Task: estimate the rev-vdW-DF2 result for SiBrI3* → SiBrI2* + I* on Si-terminated HfSi(210) (b < c < a) (remark: it probably has a faster way to split; a reactant or product has no intact minimum).
Answer: length of the breaking Si-I bond in the transition state 3.30 Å, magnitude of the imaginary vibrational wavenumber at the saddle point, slab kept rigid 17 cm-1 and net atomic Bader charges summed over the adsorbate in the transition state -1.40 e

Task: estimate the rev-vdW-DF2 result for the reaction SiFI2* → SiFI* + I* on Co/Si-terminated CoSi2(110).
Answer: length of the breaking Si-I bond in the transition state 3.54 Å, magnitude of the imaginary vibrational wavenumber at the saddle point, slab kept rigid 12 cm-1, net atomic Bader charges summed over the adsorbate in the transition state -0.09 e and ZPVE correction to the forward barrier height 0.00 eV